Relaxed structures from a DFT study of P on Sb's site at the Ga core of the 90° Shockley partial in GaSb (F-43m)

They can include metastable forms and reference structures, such as a clean host or a free molecule. Learned potentials proposed many of the starting structures, and made any amorphous part.

The defect in the dipole's cell (Ga288PSb287), relaxed in r2SCAN:
576
Lattice="21.2393 -21.3152 0.0118 23.7565 21.3152 -0.032 0 0 17.3492" pbc="T T T"
Sb 22.126 -18.206 0.014
Ga 24.604 -17.31 0.013
Sb 24.491 -14.654 0.01
Sb 16.975 -14.636 0.011
Ga 19.486 -13.746 0.014
Ga 26.958 -13.721 0.004
Sb 11.881 -11.095 0.022
Sb 19.445 -11.083 0.01
Sb 26.922 -11.079 0.001
Ga 21.956 -10.205 0.007
Sb 29.428 -7.567 -0.004
Sb 21.986 -7.546 0.008
Ga 24.494 -6.657 0.003
Ga 31.921 -6.709 0.018
Ga 9.303 -6.62 0.018
Ga 16.982 -6.637 -0.001
Sb 31.967 -4.057 0.016
Sb 9.212 -3.957 0.02
Sb 24.611 -3.996 0.003
Ga 4.146 -3.106 0.019
Ga 19.66 -3.103 0
Ga 27.121 -3.1 -0.005
Sb 20.008 -0.457 0
Ga 1.232 0.45 0.036
Sb 22.838 3.1 -0.002
Sb 38.352 3.063 0.007
P 15.491 3.247 0.017
Ga 17.759 3.98 0.008
Ga 25.365 4.009 -0.003
Ga 40.849 4.019 -0.009
Sb 18.024 6.63 0.01
Sb 33.096 6.604 0.024
Sb 25.493 6.665 -0.001
Ga 20.515 7.524 0
Ga 28.016 7.546 0.003
Ga 35.627 7.524 -0.005
Sb 13.126 10.183 -0.015
Sb 20.555 10.181 0.003
Sb 28.06 10.209 0
Ga 15.609 11.046 0.027
Ga 23.043 11.09 -0.006
Ga 30.577 11.097 0.013
Sb 23.016 13.751 -0.008
Sb 30.555 13.767 -0.003
Ga 18.055 14.573 -0.014
Ga 25.508 14.648 -0.011
Sb 25.407 17.308 -0.017
Ga 20.404 18.182 -0.015
Sb 3.774 -0.45 0.1
Ga 8.624 0.428 0.084
Ga 33.069 3.91 0.071
Sb 15.584 13.682 0.068
Ga 34.467 -3.264 0.19
Ga 14.986 0.898 0.316
Sb 34.987 -0.684 0.696
Ga 12.692 0.717 1.309
Sb 37.625 -0.656 1.922
Sb 13.23 -3.858 1.999
Sb 11.917 3.19 1.998
Ga 14.377 4.093 1.97
Sb 30.629 -11.101 2.146
Ga 13.175 -6.546 2.094
Ga 15.849 -3.001 2.118
Sb 31.104 -0.501 2.123
Ga 26.276 0.458 2.094
Ga 42.515 0.472 2.141
Sb 19.079 3.1 2.142
Ga 21.59 3.998 2.146
Ga 7.039 4.052 2.124
Sb 14.375 6.715 2.141
Ga 9.419 7.588 2.095
Ga 24.122 18.194 2.149
Sb 18.392 -18.191 2.18
Ga 20.883 -17.292 2.184
Sb 20.755 -14.639 2.179
Sb 28.193 -14.625 2.154
Ga 15.659 -13.793 2.181
Ga 23.249 -13.756 2.175
Sb 15.652 -11.104 2.172
Sb 23.203 -11.101 2.172
Ga 33.129 -10.293 2.163
Ga 10.622 -10.161 2.194
Ga 18.176 -10.202 2.181
Ga 25.693 -10.205 2.173
Sb 33.116 -7.666 2.168
Sb 25.717 -7.553 2.171
Sb 10.635 -7.463 2.18
Sb 18.212 -7.527 2.186
Ga 20.742 -6.656 2.178
Ga 28.211 -6.676 2.163
Sb 5.455 -3.97 2.197
Sb 20.866 -3.993 2.184
Sb 28.303 -4.019 2.164
Ga 38.005 -3.271 2.169
Ga 30.798 -3.16 2.188
Ga 23.393 -3.095 2.169
Ga 7.963 -3.023 2.232
Sb 16.397 -0.373 2.199
Sb 23.726 -0.446 2.151
Ga 18.9 0.447 2.203
Ga 5.088 0.455 2.25
Sb 4.602 3.099 2.172
Sb 26.625 3.105 2.152
Ga 36.935 3.861 2.169
Ga 29.198 3.966 2.162
Sb 29.291 6.641 2.163
Sb 36.885 6.57 2.157
Sb 21.75 6.65 2.167
Ga 31.837 7.505 2.207
Ga 16.848 7.567 2.171
Ga 24.25 7.557 2.166
Sb 16.855 10.195 2.19
Sb 24.297 10.216 2.166
Sb 31.867 10.201 2.18
Ga 19.33 11.085 2.171
Ga 26.803 11.113 2.165
Sb 19.291 13.731 2.17
Sb 26.785 13.776 2.162
Ga 21.764 14.634 2.161
Ga 29.293 14.681 2.168
Sb 21.654 17.287 2.151
Sb 23.777 20.853 2.16
Ga 35.589 -6.817 2.278
Sb 34.286 3.009 2.293
Sb 35.561 -4.185 2.378
Sb 7.68 -0.36 2.414
Ga 33.549 0.442 2.612
Sb 12.688 -0.36 3.842
Ga 12.085 -2.956 4.216
Sb 41.23 -0.465 4.247
Ga 29.871 0.443 4.244
Ga 38.656 0.452 4.205
Sb 15.432 3.109 4.227
Ga 10.707 4.114 4.213
Sb 24.485 -14.657 4.345
Sb 16.972 -14.649 4.344
Ga 19.485 -13.758 4.345
Ga 26.964 -13.77 4.338
Sb 19.448 -11.096 4.343
Sb 26.909 -11.124 4.337
Ga 29.391 -10.256 4.322
Ga 14.395 -10.155 4.33
Ga 21.958 -10.215 4.341
Sb 21.99 -7.556 4.34
Sb 29.382 -7.624 4.332
Sb 14.411 -7.46 4.302
Ga 31.883 -6.855 4.336
Ga 24.493 -6.659 4.338
Ga 16.953 -6.584 4.343
Sb 31.882 -4.237 4.332
Sb 24.609 -4.003 4.333
Sb 17.036 -3.905 4.345
Ga 19.618 -3.081 4.345
Ga 27.114 -3.11 4.329
Sb 27.382 -0.455 4.304
Ga 1.252 0.459 4.329
Sb 22.83 3.107 4.316
Sb 38.321 3.097 4.322
Sb 8.236 3.225 4.314
Ga 17.916 3.978 4.336
Ga 25.365 4.004 4.315
Ga 40.846 4.006 4.31
Sb 18.031 6.634 4.339
Sb 10.66 6.738 4.25
Sb 25.506 6.668 4.327
Ga 20.517 7.53 4.336
Ga 35.628 7.509 4.337
Ga 13.144 7.56 4.316
Ga 28.031 7.559 4.326
Sb 13.13 10.191 4.33
Sb 20.558 10.182 4.334
Sb 28.084 10.233 4.328
Ga 23.043 11.091 4.336
Ga 30.608 11.145 4.337
Sb 23.01 13.747 4.331
Sb 30.621 13.834 4.329
Ga 18.054 14.593 4.348
Ga 25.5 14.64 4.327
Sb 25.386 17.296 4.32
Ga 20.411 18.198 4.316
Sb 22.134 -18.202 4.352
Ga 24.611 -17.306 4.354
Sb 11.882 -11.105 4.355
Ga 9.389 -6.495 4.358
Sb 39.218 -4.074 4.363
Sb 9.418 -3.784 4.358
Ga 4.115 -3.117 4.353
Sb 3.761 -0.458 4.353
Sb 19.986 -0.437 4.421
Ga 15.169 0.442 4.38
Ga 22.533 0.455 4.356
Sb 30.428 3.06 4.359
Sb 33.09 6.593 4.407
Ga 15.62 11.028 4.368
Sb 15.604 13.655 4.408
Ga 34.29 -3.29 4.544
Ga 33.052 3.897 4.468
Ga 8.796 0.654 4.688
Sb 33.799 -0.697 5.068
Ga 11.083 0.646 5.678
Sb 31.15 -0.674 6.266
Sb 37.665 -0.505 6.436
Ga 42.496 0.457 6.422
Sb 11.826 3.134 6.37
Ga 14.307 4.002 6.441
Ga 9.434 7.572 6.443
Sb 18.367 -18.203 6.516
Ga 20.866 -17.306 6.521
Sb 20.743 -14.648 6.52
Sb 28.196 -14.618 6.52
Ga 23.241 -13.768 6.517
Ga 15.705 -13.74 6.512
Sb 15.675 -11.069 6.495
Sb 23.192 -11.112 6.515
Sb 30.636 -11.108 6.487
Ga 33.128 -10.274 6.513
Ga 10.622 -10.166 6.523
Ga 18.195 -10.185 6.505
Ga 25.683 -10.223 6.505
Sb 25.698 -7.573 6.509
Sb 33.115 -7.644 6.527
Sb 10.634 -7.469 6.523
Sb 18.225 -7.52 6.496
Ga 20.754 -6.655 6.505
Ga 28.192 -6.714 6.504
Ga 13.168 -6.545 6.489
Sb 28.253 -4.07 6.506
Sb 5.431 -4.003 6.51
Sb 20.875 -3.998 6.499
Sb 13.216 -3.851 6.475
Ga 30.744 -3.277 6.482
Ga 37.963 -3.171 6.511
Ga 23.402 -3.098 6.501
Ga 7.927 -3.048 6.506
Sb 23.749 -0.45 6.513
Ga 26.255 0.478 6.492
Sb 4.613 3.114 6.508
Sb 19.117 3.091 6.509
Sb 26.598 3.122 6.497
Ga 21.626 3.987 6.498
Ga 29.153 4.004 6.493
Ga 37.039 3.989 6.529
Ga 7.065 4.062 6.513
Sb 14.334 6.648 6.484
Sb 21.752 6.647 6.503
Sb 29.274 6.668 6.505
Sb 36.95 6.658 6.503
Ga 16.819 7.522 6.51
Ga 24.255 7.546 6.498
Ga 31.813 7.545 6.541
Sb 16.844 10.163 6.534
Sb 24.299 10.206 6.5
Sb 31.858 10.226 6.516
Ga 19.325 11.057 6.504
Ga 26.804 11.096 6.498
Sb 19.3 13.702 6.501
Sb 26.775 13.758 6.494
Ga 21.763 14.642 6.498
Ga 29.281 14.653 6.492
Sb 21.658 17.3 6.49
Ga 24.129 18.206 6.489
Sb 23.805 20.869 6.466
Ga 35.597 -6.807 6.581
Sb 35.568 -4.176 6.65
Ga 15.81 -2.996 6.552
Sb 7.341 -0.433 6.614
Ga 4.862 0.451 6.559
Ga 18.675 0.451 6.582
Sb 34.516 3.061 6.638
Sb 16.073 -0.338 6.731
Ga 35.237 0.488 6.947
Sb 11.08 -0.412 8.194
Ga 30.132 0.449 8.546
Sb 14.444 -7.51 8.637
Ga 11.713 -3.003 8.55
Sb 27.546 -0.456 8.596
Sb 41.388 -0.467 8.628
Ga 38.903 0.435 8.556
Sb 30.458 3.092 8.637
Ga 10.698 4.082 8.562
Sb 10.653 6.708 8.61
Sb 22.135 -18.205 8.689
Ga 24.616 -17.31 8.689
Sb 24.496 -14.654 8.685
Sb 16.975 -14.635 8.686
Ga 19.485 -13.742 8.689
Ga 26.964 -13.725 8.679
Sb 11.88 -11.094 8.696
Sb 19.442 -11.077 8.684
Sb 26.926 -11.083 8.676
Ga 14.404 -10.188 8.667
Ga 21.955 -10.204 8.682
Ga 29.419 -10.216 8.658
Sb 29.43 -7.571 8.672
Sb 21.983 -7.544 8.682
Ga 24.491 -6.655 8.678
Ga 31.926 -6.722 8.693
Ga 9.303 -6.619 8.692
Ga 16.982 -6.638 8.674
Sb 31.969 -4.067 8.69
Sb 39.208 -4.103 8.656
Sb 9.214 -3.955 8.693
Sb 17.102 -3.977 8.668
Sb 24.607 -3.993 8.677
Ga 4.151 -3.101 8.694
Ga 19.654 -3.106 8.675
Ga 27.118 -3.098 8.669
Sb 20.011 -0.46 8.675
Ga 1.235 0.45 8.712
Ga 22.522 0.457 8.658
Sb 8.28 3.105 8.661
Sb 22.845 3.104 8.674
Sb 38.352 3.063 8.681
Sb 15.512 3.238 8.679
Ga 33.064 3.91 8.745
Ga 25.368 4.01 8.672
Ga 40.849 4.019 8.666
Ga 17.989 4.054 8.677
Sb 33.093 6.604 8.699
Sb 18.065 6.686 8.682
Sb 25.494 6.667 8.674
Ga 13.136 7.547 8.652
Ga 28.016 7.547 8.678
Ga 35.625 7.525 8.67
Ga 20.548 7.564 8.673
Sb 13.129 10.173 8.66
Sb 20.574 10.21 8.678
Sb 28.061 10.211 8.674
Ga 15.611 11.041 8.702
Ga 23.059 11.108 8.669
Ga 30.578 11.098 8.688
Sb 15.584 13.678 8.743
Sb 23.024 13.764 8.666
Sb 30.555 13.767 8.671
Ga 18.054 14.572 8.661
Ga 25.515 14.657 8.664
Sb 25.412 17.314 8.657
Ga 20.404 18.182 8.66
Sb 3.778 -0.446 8.777
Ga 8.61 0.427 8.753
Ga 34.466 -3.266 8.865
Ga 14.952 0.678 9.008
Sb 34.985 -0.686 9.371
Ga 12.667 0.655 10.012
Sb 37.624 -0.658 10.596
Sb 13.228 -3.857 10.676
Sb 11.886 3.144 10.703
Sb 28.198 -14.627 10.832
Ga 23.25 -13.756 10.849
Sb 15.651 -11.102 10.846
Sb 23.203 -11.101 10.845
Sb 30.633 -11.109 10.824
Ga 33.137 -10.309 10.847
Ga 25.694 -10.206 10.846
Sb 33.12 -7.679 10.846
Sb 25.716 -7.554 10.844
Ga 28.21 -6.675 10.836
Ga 13.174 -6.546 10.769
Sb 28.302 -4.019 10.837
Ga 38.005 -3.273 10.844
Ga 23.389 -3.092 10.844
Ga 15.856 -3.037 10.818
Sb 31.103 -0.503 10.795
Sb 23.725 -0.442 10.828
Ga 26.274 0.46 10.769
Ga 42.516 0.472 10.816
Sb 19.14 3.101 10.848
Sb 26.616 3.107 10.835
Ga 36.933 3.861 10.842
Ga 21.634 4.001 10.847
Ga 29.192 3.966 10.84
Ga 7.058 4.05 10.81
Ga 14.292 4.14 10.843
Sb 29.289 6.641 10.839
Sb 36.884 6.571 10.831
Sb 14.356 6.749 10.849
Sb 21.758 6.656 10.844
Ga 9.427 7.579 10.778
Ga 24.255 7.561 10.843
Sb 24.302 10.221 10.841
Ga 19.33 11.085 10.847
Ga 26.806 11.115 10.841
Sb 19.291 13.732 10.845
Sb 26.787 13.778 10.837
Ga 21.764 14.635 10.837
Ga 29.296 14.683 10.843
Sb 21.654 17.288 10.826
Ga 24.123 18.195 10.824
Sb 23.779 20.854 10.836
Sb 18.394 -18.191 10.854
Ga 20.885 -17.291 10.856
Sb 20.755 -14.638 10.852
Ga 15.658 -13.791 10.855
Ga 10.621 -10.161 10.869
Ga 18.174 -10.197 10.858
Sb 10.635 -7.464 10.855
Sb 18.207 -7.521 10.866
Ga 20.739 -6.655 10.854
Sb 5.459 -3.967 10.871
Sb 20.861 -3.992 10.86
Ga 30.799 -3.163 10.859
Ga 7.967 -3.021 10.906
Sb 16.415 -0.423 10.911
Ga 18.907 0.446 10.876
Ga 5.095 0.456 10.928
Sb 4.616 3.101 10.851
Ga 31.835 7.504 10.882
Ga 16.849 7.557 10.855
Sb 16.855 10.189 10.866
Sb 31.866 10.2 10.855
Ga 35.59 -6.82 10.953
Sb 34.284 3.009 10.966
Sb 35.561 -4.189 11.052
Sb 7.687 -0.357 11.093
Ga 33.548 0.442 11.285
Sb 12.682 -0.38 12.547
Ga 12.082 -2.972 12.901
Sb 41.23 -0.465 12.921
Ga 29.871 0.443 12.916
Ga 38.656 0.452 12.878
Ga 10.724 4.094 12.924
Sb 10.665 6.723 12.935
Sb 22.134 -18.202 13.025
Ga 24.612 -17.306 13.027
Sb 24.486 -14.657 13.019
Sb 16.972 -14.649 13.017
Ga 19.484 -13.758 13.018
Ga 26.964 -13.77 13.013
Sb 11.882 -11.105 13.03
Sb 19.448 -11.096 13.017
Sb 26.909 -11.124 13.011
Ga 29.39 -10.255 12.994
Ga 14.394 -10.155 13.005
Ga 21.958 -10.215 13.015
Sb 21.99 -7.556 13.013
Sb 29.382 -7.623 13.004
Sb 14.411 -7.46 12.978
Ga 31.883 -6.855 13.008
Ga 24.493 -6.659 13.01
Ga 16.953 -6.587 13.035
Ga 9.388 -6.499 13.033
Sb 31.882 -4.237 13.005
Sb 39.218 -4.075 13.038
Sb 24.609 -4.003 13.005
Sb 9.415 -3.789 13.035
Ga 4.117 -3.117 13.027
Ga 19.617 -3.081 13.026
Ga 27.114 -3.109 13.002
Sb 3.766 -0.458 13.03
Sb 27.383 -0.455 12.978
Ga 1.256 0.459 13.005
Ga 22.535 0.455 13.036
Sb 15.429 3.105 13.023
Sb 22.829 3.107 13.029
Sb 30.428 3.061 13.033
Sb 38.321 3.096 12.995
Sb 8.244 3.228 13.015
Ga 17.915 3.976 13.01
Ga 25.365 4.004 13.009
Ga 40.846 4.006 12.982
Sb 18.029 6.632 13.024
Sb 25.505 6.668 13.006
Ga 20.515 7.529 13.01
Ga 35.628 7.509 13.011
Ga 13.144 7.556 13.036
Ga 28.031 7.559 13.004
Sb 13.129 10.188 13.031
Sb 20.557 10.181 13.01
Sb 28.084 10.233 13.004
Ga 15.62 11.025 13.044
Ga 23.042 11.09 13.01
Ga 30.608 11.143 13.013
Sb 23.01 13.747 13.006
Sb 30.62 13.832 13.004
Ga 18.054 14.591 13.024
Ga 25.5 14.641 13.002
Sb 25.388 17.297 12.994
Ga 20.411 18.198 12.99
Sb 17.035 -3.908 13.052
Sb 19.99 -0.437 13.098
Ga 15.167 0.435 13.063
Ga 33.052 3.897 13.142
Sb 33.09 6.593 13.082
Sb 15.603 13.652 13.084
Ga 34.291 -3.291 13.217
Ga 8.804 0.656 13.373
Sb 33.801 -0.697 13.741
Ga 11.088 0.646 14.376
Sb 31.151 -0.673 14.938
Sb 37.667 -0.505 15.11
Ga 42.495 0.456 15.096
Sb 11.877 3.123 15.084
Ga 9.431 7.574 15.117
Sb 23.804 20.868 15.139
Sb 18.365 -18.203 15.188
Ga 20.863 -17.307 15.192
Sb 20.742 -14.65 15.192
Sb 28.193 -14.616 15.198
Ga 23.24 -13.769 15.19
Ga 15.706 -13.741 15.186
Sb 15.675 -11.07 15.169
Sb 23.192 -11.112 15.188
Sb 30.632 -11.105 15.161
Ga 33.12 -10.258 15.196
Ga 10.623 -10.166 15.199
Ga 18.197 -10.191 15.183
Ga 25.682 -10.222 15.178
Sb 25.698 -7.572 15.181
Sb 33.111 -7.632 15.204
Sb 10.635 -7.47 15.198
Sb 18.23 -7.527 15.177
Ga 20.756 -6.656 15.181
Ga 28.192 -6.713 15.176
Ga 13.171 -6.548 15.168
Sb 28.254 -4.07 15.178
Sb 5.43 -4.005 15.186
Sb 20.88 -3.999 15.176
Sb 13.216 -3.855 15.16
Ga 30.744 -3.275 15.154
Ga 37.963 -3.17 15.185
Ga 7.925 -3.051 15.182
Ga 23.407 -3.101 15.177
Sb 23.752 -0.454 15.19
Ga 4.867 0.45 15.237
Ga 26.258 0.476 15.168
Sb 4.604 3.112 15.186
Sb 19.051 3.096 15.218
Sb 26.606 3.12 15.18
Ga 21.579 3.986 15.2
Ga 29.16 4.003 15.171
Ga 37.04 3.989 15.202
Ga 7.051 4.064 15.197
Sb 14.346 6.603 15.196
Sb 21.743 6.643 15.179
Sb 29.276 6.667 15.181
Sb 36.951 6.658 15.178
Ga 16.812 7.521 15.196
Ga 24.249 7.542 15.175
Ga 31.814 7.544 15.217
Sb 16.841 10.161 15.21
Sb 24.294 10.202 15.176
Sb 31.858 10.226 15.191
Ga 19.323 11.052 15.18
Ga 26.8 11.093 15.174
Sb 19.299 13.699 15.177
Sb 26.773 13.755 15.169
Ga 21.761 14.639 15.173
Ga 29.279 14.651 15.167
Sb 21.657 17.299 15.164
Ga 24.129 18.205 15.163
Ga 35.597 -6.805 15.255
Sb 35.568 -4.174 15.324
Ga 15.8 -2.967 15.254
Sb 7.349 -0.435 15.296
Ga 18.674 0.454 15.253
Sb 34.519 3.062 15.312
Ga 14.396 3.936 15.325
Sb 16.07 -0.293 15.427
Ga 35.239 0.489 15.62
Sb 11.101 -0.412 16.883
Ga 11.71 -3.007 17.232
Ga 30.134 0.448 17.22
Ga 38.904 0.435 17.23
Ga 10.684 4.093 17.225
Ga 14.406 -10.191 17.343
Ga 29.414 -10.212 17.33
Sb 14.446 -7.513 17.314
Sb 39.209 -4.102 17.33
Sb 17.107 -3.974 17.344
Sb 27.549 -0.458 17.271
Sb 41.388 -0.467 17.302
Ga 22.52 0.452 17.333
Sb 8.274 3.104 17.336
Sb 30.466 3.091 17.312
Sb 10.653 6.718 17.282
Ga 13.138 7.559 17.327
